DFT results

Formula & Symmetry & Functional & E_f [eV atom⁻¹] \\
\hline
orthorhombic HfZr2SiO8 & Amm2 & PBE & -3.06 \\